- gaseous Ru(PF3)5⁺, doublet, cation of: pentakis(trifluorophosphine)ruthenium: ωB97X-D3(BJ) shortest Ru–P bond length (central atom to ligand) 2.225 Å, center-to-ligand d_max(Ru–P) 2.272 Å, min ∠P-Ru-P 89 degrees, maximum P–Ru–P valence angle 170 degrees